## chalcopyrite copper aluminum sulfide
r2SCAN, averaged at 300 K, over all directions results
⟨m_h*⟩: 1.53 m₀
observed: hole mass = 1.1 m_e (single crystal, heavy holes, topmost valence band V1, from exciton translation mass 1.0-1.3, exciton reflectivity analysis)

## silicon carbide (SiC) (space group Pbca, orthorhombic)
r2SCAN, averaged at 300 K, over all directions results
⟨m_h*⟩: 0.82 m₀
observed: SiC (α, hexagonal, P63mc): hole mass = 1 m_e

## Cu3Sc2AlO6 (space group R-3c, rhombohedral)
r2SCAN, without spin-orbit coupling, averaged at 300 K, over all directions results
⟨m_h*⟩: 3.45 m₀

## Ba12Zn11PdZr2S28 (space group Fmm2, orthorhombic)
r2SCAN, without spin-orbit coupling, averaged at 300 K, over all directions results
⟨m_h*⟩: 16.37 m₀

## GaVI2Br (space group Pnma, orthorhombic)
r2SCAN+rVV10, without spin-orbit coupling, averaged at 300 K, over all directions results
⟨m_h*⟩: 3.57 m₀

## NaBiTiO4 (space group Pca21, orthorhombic)
r2SCAN+rVV10, without spin-orbit coupling, averaged at 300 K, over all directions results
⟨m_h*⟩: 2.04 m₀

## tetragonal barium peroxide
r2SCAN, averaged at 300 K, over all directions results
⟨m_h*⟩: 2.94 m₀

## Sn3(SO4)2(SeO4)4 (space group P21/c, monoclinic)
r2SCAN+rVV10, averaged at 300 K results
⟨m_h*⟩: 22.43 m₀

## pyrochlore yttrium pyrogermanate (space group Fd-3m, cubic)
r2SCAN, averaged at 300 K, over all directions results
⟨m_h*⟩: 2.58 m₀

## wurtzite beryllium telluride
r2SCAN+rVV10, without spin-orbit coupling, averaged at 300 K, over all directions results
⟨m_h*⟩: 0.59 m₀

## CaBi2O4 (space group P42/mbc, tetragonal)
r2SCAN, averaged at 300 K, over all directions results
⟨m_h*⟩: 2.51 m₀

## CsTbBr4 (space group P-1, triclinic)
r2SCAN+rVV10, without spin-orbit coupling, averaged at 300 K, over all directions results
⟨m_h*⟩: 3.04 m₀